Simulation summary

HISS gives Al on Si's site near the interface of nitrided SiO2 on the polar faces of 4H-SiC (0.5 Å into the 4H-SiC from interface 1, the Si face, (0001), of 4H-SiC against nitrided SiO2) (remark: one site in one model; shallow levels aren't counted) a lowest-formation-energy charge state with the Fermi level at the valence band edge of 4H-SiC of 0.00 e and a stable defect charge in the n-type limit (E_F = E_CBM) of 4H-SiC of -1 e.